DFT results

| Formula | Symmetry | Case | Method | Specific surface energy [J/m²] |
|---|---|---|---|---|
| ZnSnS3 | Cmc21 | (010) surface | r²SCAN+rVV10 | 0.2 |
| cubic YScAg₂ | Fm3̄m | (110) facet | PBE | 1.0 |
| orthorhombic Cs₂SnO₃ | Cmcm | (100) facet | vdW-DF-cx | 0.4 |
| CsNi3Sn5 | P6/mmm | (0001) surface, another cut, no spin | PBE | 0.3 |
| hexagonal ThAu₂ | P6/mmm | (0001) facet | r²SCAN+rVV10 | 1.5 |
| trigonal ZrCu₂P₂ | P3̄m1 | (0001) facet | r²SCAN+rVV10 | 1.0 |
| Ti2Ge2SbS | P4/nmm | (001) surface | r2SCAN | 0.7 |
| CsCu2Se2 | I4/mmm | (001) surface | PBE | 0.2 |